{"compound": "tetragonal intermetallic IrPd", "space_group": "P4/mmm", "method": "PET-OMat-S (machine-learned potential)", "bulk elastic modulus [GPa]": 249}
{"compound": "hexagonal intermetallic NaLi5", "space_group": "P-62m", "method": "DFT (LDA)", "bulk elastic modulus [GPa]": 14}
{"compound": "trigonal cesium yttrium cadmium iodide CsYCdI6", "space_group": "P312", "method": "PBE0-1/3", "bulk elastic modulus [GPa]": 10}
{"compound": "hexagonal intermetallic TiLi2", "space_group": "P6/mmm", "method": "BEEF-vdW", "bulk elastic modulus [GPa]": 37}
{"compound": "rhombohedral intermetallic Ti2TaMo2", "space_group": "R-3m", "method": "MACE-MPA-0 (machine-learned potential)", "bulk elastic modulus [GPa]": 190}
{"compound": "Tl4H4TeSe3", "space_group": "P1", "method": "rVV10", "bulk elastic modulus [GPa]": 11}
{"compound": "hexagonal hafnium zirconium boride HfZrB4", "space_group": "P6/mmm", "method": "DFT-PBEsol", "bulk elastic modulus [GPa]": 256}
{"compound": "hexagonal lanthanum copper aluminum germanide La3CuAl3Ge2", "space_group": "P-62m", "method": "PET-MAD-S 1.6 (machine-learned potential)", "bulk elastic modulus [GPa]": 67}
{"compound": "tetragonal intermetallic SrCo2In2", "space_group": "I4/mmm", "method": "DFT-PBEsol", "bulk elastic modulus [GPa]": 85}
{"compound": "tetragonal intermetallic YMn2Pb2", "space_group": "I4/mmm", "method": "hybrid DFT (HSE06)", "remark": "not the ground state", "bulk elastic modulus [GPa]": 54}
{"compound": "trigonal zirconium niobium tungsten nitride ZrNbWN3", "space_group": "P-3m1", "method": "SevenNet-l3i5 (machine-learned potential)", "bulk elastic modulus [GPa]": 288}
{"compound": "GaAl4N5", "space_group": "R3m", "method": "DFT-PBEsol", "bulk elastic modulus [GPa]": 199}
{"compound": "Gd2Ni2Si5Ge", "space_group": "Amm2", "method": "DFT (r2SCAN)", "bulk elastic modulus [GPa]": 117}
{"compound": "orthorhombic intermetallic Ti2NbAl5", "space_group": "Pmmm", "method": "hybrid DFT (HSE06)", "bulk elastic modulus [GPa]": 127}
{"compound": "tetragonal gold gallium antimonide Au5GaSb", "space_group": "P4/mmm", "method": "DFT-PBEsol", "bulk elastic modulus [GPa]": 127}
{"compound": "tetragonal rubidium potassium palladium hydride RbKPdH2", "space_group": "I4mm", "method": "PET-OMAD-S (machine-learned potential)", "bulk elastic modulus [GPa]": 16}
{"compound": "tetragonal CaCu2SiP", "space_group": "I4mm", "method": "DFT-PBEsol", "bulk elastic modulus [GPa]": 105}
{"compound": "rhombohedral scandium indium nitride ScInN", "space_group": "R-3m", "method": "SevenNet-0 (machine-learned potential)", "bulk elastic modulus [GPa]": 40}
{"compound": "tetragonal tantalum copper arsenide Ta2CuAs4", "space_group": "P-4m2", "method": "DFT-PBEsol", "bulk elastic modulus [GPa]": 132}
{"compound": "monoclinic potassium rubidium gold antimonide K3RbAu2Sb2", "space_group": "Pm", "method": "MACE-MPA-0 (machine-learned potential)", "bulk elastic modulus [GPa]": 20}
{"compound": "NaCl-type scandium arsenide", "method": "PET-OMAD-S (machine-learned potential)", "bulk elastic modulus [GPa]": 90}
{"compound": "hexagonal Y2Ni2GeSi", "space_group": "P-6m2", "method": "DFT-PBEsol", "bulk elastic modulus [GPa]": 103}
{"compound": "Ta2HfSi3C6", "space_group": "P3m1", "method": "MACE-MPA-0 (machine-learned potential)", "bulk elastic modulus [GPa]": 171}
{"compound": "trigonal tungsten tantalum nitride W5TaN6", "space_group": "P3m1", "method": "PET-OMat-S (machine-learned potential)", "bulk elastic modulus [GPa]": 293}